Computed values

1. barium thallium indium antimonide Ba4Tl3InSb4 [No. 8]: DFT-PBEsol average distance d_avg from Tl to the 3 nearest atoms 3.085 Å, average distance d_avg from In to the 3 nearest atoms 3.029 Å